BaSn₂O₃ (barium tin oxide) [No. 15]; r2SCAN+D3(BJ)-ATM; calculated band gap: 1.38 eV
BeZn₄S₄Te [No. 160], uniaxial ε_[112̄0] = -3.6%, ε⊥ = 0; DFT (PBEsol) (remark: doubtful: the gap is so narrow that the bands may be crossed or inverted); calculated band gap: 0.03 eV
Na₂Be₂SbAs [No. 187], (1,1) superlattice; HSE12s; calculated band gap: 1.29 eV
V₂CPb [No. 194], using the V₂CSn cell parameters; HSE06 hybrid DFT; calculated band gap: 0.00 eV